Calculated properties

We ran LDA on Ag2HfCl6 (space group R-3) and found that its frequency of the lowest Γ-point optical mode (negative values denote imaginary frequencies) is 46.67 cm⁻¹.

When Cd3In (space group Pm-3m) is calculated with SevenNet-l3i5 (machine-learned potential), the frequency of the lowest Γ-point optical mode (negative values denote imaginary frequencies) is 21.95 cm⁻¹.

When Zr4TiS5 (space group C2/m) is calculated with SevenNet-0 (machine-learned potential), the frequency of the lowest Γ-point optical mode (negative values denote imaginary frequencies) is 30.12 cm⁻¹.

We ran PET-OMat-S (machine-learned potential) on W$_{3}$InO$_{9}$ (space group P6mm) and found that its frequency of the lowest Γ-point optical mode (negative values denote imaginary frequencies) is -457.7 cm⁻¹.

We ran SevenNet-l3i5 (machine-learned potential) on CrFe$_{5}$Pd (space group R3m) and found that its frequency of the lowest Γ-point optical mode (negative values denote imaginary frequencies) is 44.69 cm⁻¹.

When Sr$_{3}$PbS$_{4}$ (space group P4/mmm) is calculated with r2SCAN, the frequency of the lowest Γ-point optical mode (negative values denote imaginary frequencies) is 20.92 cm⁻¹.

When C8H8Br4 (space group P21/c) (at 2 GPa) is calculated with r2SCAN+D3(BJ), the frequency of the lowest Γ-point optical mode (negative values denote imaginary frequencies) is 39.32 cm⁻¹.

We ran PBEsol on Ba$_{4}$As$_{2}$S (space group Fd$\bar{3}$m) and found that its frequency of the lowest Γ-point optical mode (negative values denote imaginary frequencies) is 31.06 cm⁻¹.

We ran r2SCAN on KMg$_{4}$PAs$_{2}$ (space group P4/mmm) and found that its frequency of the lowest Γ-point optical mode (negative values denote imaginary frequencies) is 44.45 cm⁻¹.

When Na$_{4}$SeO$_{5}$ (space group I4) is calculated with MACE-MPA-0 (machine-learned potential), the frequency of the lowest Γ-point optical mode (negative values denote imaginary frequencies) is 123.9 cm⁻¹.

When CoIrCuZn (space group F$\bar{4}$3m) is calculated with PET-OMat-S (machine-learned potential), the frequency of the lowest Γ-point optical mode (negative values denote imaginary frequencies) is 127.1 cm⁻¹.

When In$_{5}$N$_{2}$As$_{2}$Sb (space group R3m) is calculated with PET-MAD-S 1.6 (machine-learned potential), the frequency of the lowest Γ-point optical mode (negative values denote imaginary frequencies) is 22.20 cm⁻¹.